DFT results

When the reaction O-H* + Y(MeCp)3 → O-Y(MeCp)2* + MeCpH (Y(MeCp)3 = tris(methylcyclopentadienyl)yttrium) at a full inhibitor layer of aniline (bound by aniline + OH* → C6H6N* + H2O; 4.2 per nm²), less one molecule per cell, on amorphous HfO2 with 6.7×10¹⁴ OH/cm² (A = 1.19 nm², P = 10 Pa) is calculated with transition-state theory on optB88-vdW//r2SCAN+rVV10 (remark: not checked against measurements; a surface atom is drawn up, over an unknown barrier; an unconfirmed saddle; one patch of a glass that a learned potential made; with estimated vibrations), the log10 of the net rate per site in s⁻¹, ignoring competing reactions (150 °C) is -14.8, the log10 of the net rate per site in s⁻¹, ignoring competing reactions (250 °C) is -12.6 and the log10 of the net rate per site in s⁻¹, ignoring competing reactions (350 °C) is -11.1.

We ran ωB97M-V//r2SCAN+rVV10 on the reaction C4H7O2* + H2 → nPrCOOH + H* at a full inhibitor layer of butanoic acid (bound by nPrCOOH + OH* → C4H7O2* + H2O; 4.5 per nm²) on amorphous Al2O3 with 7.2×10¹⁴ OH/cm² (1.11 nm² supercell) (remark: r2SCAN+rVV10 missed its lab check on layers' densities and losses; a higher saddle may lie on the way; one patch of a glass that a learned potential made; the reference surface relaxed to a lower form; the slab has a lower form) and found that its activation barrier (from the adsorbed state) is 2.08 eV and its transition-state energy (relative to the separated reactants) is 1.97 eV.

We ran transition-state theory on optB88-vdW//r2SCAN+rVV10 on the reaction Ru(EtCp)2 → C14H17Ru* + H* (by C-H scission; Ru(EtCp)2 = bis(ethylcyclopentadienyl)ruthenium) at a full inhibitor layer of imidazole (bound by imidazole → C3H3N2* + ½ H2; 4.4 per nm²), less one molecule per cell, on bare Ru(0001) (1.57 nm² cell, gas at 10 Pa) (remark: not checked against measurements; assumes that the H is carried off; with estimated vibrations) and found that its log10 of the net rate per site in s⁻¹, ignoring competing reactions (150 °C) is 3.9, its log10 of the net rate per site in s⁻¹, ignoring competing reactions (250 °C) is 3.2 and its log10 of the net rate per site in s⁻¹, ignoring competing reactions (350 °C) is 2.5.

We ran r2SCAN+rVV10 on the reaction CoCp(CO)2 → Co(C5H5)(CO)* + CO* (CoCp(CO)2 = dicarbonyl(cyclopentadienyl)cobalt) at a full inhibitor layer of butanethiol (bound by BuSH → C4H9S* + ½ H2; 6.1 per nm²), less one molecule per cell, on clean Cu(111) (1.48 nm² supercell) (remark: not checked against measurements) and found that its reaction energy (from the separated reactants to the adsorbed products) is 0.89 eV.

We ran transition-state theory on optB88-vdW//r2SCAN+rVV10 on the reaction [C5H14NSi]* + Ta(NtBu)(NMe2)3 → NMe2* + [C5H14NSi]Ta(NtBu)(NMe2)2* (Ta(NtBu)(NMe2)3 = (tert-butylimido)tris(dimethylamido)tantalum) at a full inhibitor layer of (dimethylamino)trimethylsilane (bound by SiMe3(NMe2) → SiC5H14N* + ½ H2; 2.0 per nm²) on clean Mo(110) (A = 1.54 nm², P = 10 Pa) (remark: not checked against measurements; an unconfirmed saddle; the product can fall back, so it assumes a further step that takes 1 s; with estimated vibrations) and found that its log10 of the net rate per site in s⁻¹, ignoring competing reactions (150 °C) is -22.0, its log10 of the net rate per site in s⁻¹, ignoring competing reactions (250 °C) is -19.0 and its log10 of the net rate per site in s⁻¹, ignoring competing reactions (350 °C) is -18.1.

We ran transition-state theory on HSE06-D3(BJ)//r2SCAN+rVV10 on the reaction N-H* + Ru(tmm)(CO)3 → N-Ru(CO)3(tmm·H)* (Ru(tmm)(CO)3 = tricarbonyl(trimethylenemethane)ruthenium) at a full inhibitor layer of octylphosphonic acid (bound by OctPO3H2 + NH2* → PC8H18O3* + NH3; 4.3 per nm²), less one molecule per cell, on amorphous Si3N4 surface with 4.3 NH2 nm⁻² and 4.3 NH nm⁻² (A = 1.16 nm², P = 10 Pa) (remark: not checked against measurements; a lower path may exist; energies may be too low, as the slab itself rearranged; from a constrained structure, not a true saddle; its edge-sharing tetrahedra may be unusually reactive; one patch of a glass that a learned potential made; the reference layer relaxed to a lower form; the slab has a lower form; with estimated vibrations) and found that its log10 of the rate constant of the reaction from the adsorbed state in s⁻¹ (250 °C) is -43.8.

When the reaction WCl4* + H2 → WHCl3* + HCl on model SiOCH (amorphous SiO2, methylated, Si-CH3: 2.8/nm², OH: 1.4/nm²) after the step WCl5 + O-H* → O-WCl4* + HCl (1.45 nm² supercell) is calculated with r2SCAN+rVV10 (remark: one patch of a glass that a learned potential made; the reference surface relaxed to a lower form; the slab may have a lower form), the length of the new W-H bond in the product is 1.68 Å.

We ran rev-vdW-DF2//r2SCAN+rVV10 on the reaction Ru(acac)(CO)2* + H2 → RuH(CO)2* + Hacac on TiN(111), with a full layer of O in the places of the next N, and H on one O in three, carrying the product of O-H* + Ru(acac)2(CO)2 → O-Ru(acac)(CO)2* + Hacac (1.62 nm² cell) (remark: not checked against measurements; the precursor's own reaction is doubtful) and found that its activation barrier (from the adsorbed state) is 1.03 eV, its transition-state energy (relative to the separated reactants) is 0.99 eV, its reaction energy (from the separated reactants to the adsorbed products) is 0.54 eV, its reaction energy (from the separated reactants to the separated products) is 0.55 eV and its desorption energy of the gaseous product is 0.01 eV.

When the reaction Hf(NEtMe)4 → Hf(NEtMe)3* + NEtMe* (Hf(NEtMe)4 = tetrakis(ethylmethylamido)hafnium) on bare WC(0001), ending in W (0.88 nm² cell) is calculated with RPBE//r2SCAN+rVV10 (remark: not checked against measurements), the reaction energy (from the separated reactants to the adsorbed products) is 1.14 eV.

When the reaction Ru(tmm)(CO)3 → Ru(tmm)(CO)2* + CO (Ru(tmm)(CO)3 = tricarbonyl(trimethylenemethane)ruthenium) at a full inhibitor layer of (dimethylamino)trimethylsilane (bound by SiMe3(NMe2) + H* → SiC3H9* + C2H7N; 3.3 per nm²) on Si0.5Ge0.5(100) whose mixed Si-Ge dimers bear OH on Si and H on Ge, on alternating sides of the row (A = 1.22 nm², P = 10 Pa) is calculated with transition-state theory on rev-vdW-DF2//r2SCAN+rVV10 (remark: not checked against measurements; from a constrained structure, not a true saddle; one random arrangement of the alloy; the final products' energy is unknown; with estimated vibrations), the log10 of the net rate per site in s⁻¹, ignoring competing reactions (150 °C) is -72.4, the log10 of the net rate per site in s⁻¹, ignoring competing reactions (250 °C) is -58.9 and the log10 of the net rate per site in s⁻¹, ignoring competing reactions (350 °C) is -49.7.

We ran r2SCAN+rVV10 on the reaction MoCl5 → MoCl5* (between the inhibitors) at a full inhibitor layer of CF3C2H4SH (bound by CF3C2H4SH → C3H4SF3* + ½ H2; 6.1 per nm²), less one molecule per cell, on clean W(110) (1.48 nm² supercell) (remark: not checked against measurements; the inhibitors move aside, over an unknown barrier; the reference layer relaxed to a lower form) and found that its reaction energy (from the separated reactants to the adsorbed products) is -3.15 eV.

We ran optB88-vdW//r2SCAN+rVV10 on the reaction O-[C3H9Si]* + MoCl5 → O-MoCl4* + [C3H9Si]Cl at a full inhibitor layer of (dimethylamino)trimethylsilane (bound by SiMe3(NMe2) + H* → SiC3H9* + C2H7N; 3.4 per nm²), less one molecule per cell, on dimerized Si(100)-(2×1) slab bearing one OH per dimer along one side of the row and one H per dimer along the other (1.18 nm² supercell) (remark: not checked against measurements; an electron may have moved between the precursor and the surface; an unconfirmed saddle; its electronic state is in doubt) and found that its activation barrier (from the adsorbed state) is 2.12 eV.